DFT results

Crystal; Case; Functional; Remark; Hf 4f7/2 core-level binding energy (CLBE, from the surface's pre-adsorption vacuum level, aligned to one measured peak) [eV]
amorphous HfO₂ with 6.7 F atoms/nm²; "surface Hf atom (bonded to 3 O and 3 F, and to O of the adsorbate; 2.7 Å below the adsorbate-free surface's top heavy atom) beside intact adsorbed iPrOH, at a coverage of 0.84/nm²"; PBEsol ΔSCF on r2SCAN+rVV10 geometries; "its lab check passed, but had no case like this; one small patch, and a learned potential made the glass; the surface is metastable, as it has a lower form; its calibration, in a metal, may not carry over; a bond of the surface opens; less sure for a transition metal in a compound"; 22.15